Simulation summary

[PET-OMAD-S (machine-learned potential)] RbIn4I5 [I4/m], +0.75% biaxial strain in the (001) plane (remark: without LO-TO splitting): highest optical phonon frequency at Γ = 115 cm⁻¹
[HSE06] intermetallic YRhAuCu [Pmmm, orthorhombic] (remark: without LO-TO splitting): highest optical phonon frequency at Γ = 198 cm⁻¹
[PET-OMat-S (machine-learned potential)] Hg4STe3 [P3m1, trigonal]: bulk modulus = 36 GPa
[r²SCAN+D3(BJ)] hafnium zinc phosphide Hf4ZnP [I422, tetragonal]: electronic DOS in a window of about ±0.2 eV centered on the Fermi energy = 0.743 states/eV per atom
[HSE06] Cs2LiSbBr6 [Fm-3m]: computed E_g = 3.05 eV
[SCAN+rVV10] In2P2S2Te5Se [P1, triclinic] (remark: doubtful: it includes the strain energy of another functional's geometry): enthalpy of formation = -0.17 eV per atom
[GW (G0W0@r²SCAN)] R-Nb2O5 [C2/m], +2% uniaxial strain along [010]: computed E_g = 3.71 eV [experimental value: Nb2O5 (phase not stated): band gap = 3.4 eV (n-type)]
[HSE12] Heusler ZrPd2Al: atomic volume = 16.5 A^3/atom
[WC] indium gallium aluminum arsenide InGa3Al2As6 [P3m1, trigonal]: computed E_g = 0.16 eV
[PBEsol] HgCd2S2Se [R3m, rhombohedral], with the lattice vectors of HgMg2S2Se (remark: doubtful: the gap is so narrow that the bands may be crossed or inverted): computed E_g = 0.12 eV
[r²SCAN] Zr4RuAlC2 [P-6m2]: electronic DOS in a window of about ±0.2 eV centered on the Fermi energy = 0.597 states/eV per atom
[r²SCAN] beryllium magnesium selenide BeMg4Se5 [I-4, tetragonal], with the lattice vectors of BeCd4Se5: computed E_g = 3.12 eV
[MS-B86bl] Cu2ZnI2Cl2 [Cmm2, orthorhombic]: enthalpy of formation = -0.41 eV per atom
[DD-RSH-CAM] NaBrF2 [P6_3/mmc, hexagonal]: computed E_g = 6.07 eV
[r²SCAN] intermetallic CaCo3ZnAl [P2/m, monoclinic]: electronic DOS in a window of about ±0.2 eV centered on the Fermi energy = 0.656 states/eV per atom, DOS spin polarization near E_F = -28.43 %, largest on-site spin moment = 1.720 μB
[PBEsol] yttrium gallium hydride YGaH6 [R-3m, rhombohedral] (remark: without LO-TO splitting): highest optical phonon frequency at Γ = 1497 cm⁻¹
[AM05] Pb3GeO6 [R-3, rhombohedral]: lowest zone-center optical phonon frequency (negative if imaginary) = 80.90 cm⁻¹
[MACE-MPA-0 (machine-learned potential)] barium ruthenium phosphide BaRuP [P4/nmm, tetragonal]: bulk modulus = 35 GPa
[LAK] NaRa2O6Br [Fm-3m, cubic], -1.5% isotropic strain within the (001) plane: computed E_g = 1.33 eV
[PBEsol] PbB2HfO6 [R-3, rhombohedral]: enthalpy of formation = -2.57 eV per atom
[r²SCAN] strontium nickel fluoride SrNi2F6 [P-31m, trigonal]: net magnetic moment μ = 0.44 μB/atom
[PBEsol] BaNi2P4 [Immm]: enthalpy of formation = -0.75 eV per atom
[PET-OMAD-S (machine-learned potential)] Cs2Cd2SSe2 [C2/m]: bulk modulus = 21 GPa
[PBEsol] LaRhGa3 [I4mm], on the lattice of LaRhSi3: electronic DOS in a window of about ±0.2 eV centered on the Fermi energy = 0.553 states/eV per atom